Simulation summary

r2SCAN+rVV10 gives a single W adatom on two layers of pseudomorphic Ir on Ru(0001) (remark: the program warned about an electronic state; the added element's arrangement is assumed) a distance to the nearest Ir atom (at its lowest site) of 2.33 Å, a height above the clean surface's outermost atom (at its lowest site) of 1.74 Å, a Bader charge (at its lowest site) of 0.88 e, a magnitude of its Hirshfeld spin moment (at its lowest site) of 0.00 μB and an energy in the hcp hollow less that in the fcc hollow of -0.246 eV.
r2SCAN+rVV10 predicts that a single Pd adatom at an A step (with a square microfacet) of Ir(111) has a distance to the nearest Ir atom (at the step's foot) of 2.62 Å, a Bader charge (at the step's foot) of 0.04 e and a magnitude of its Hirshfeld spin moment (at the step's foot) of 0.00 μB.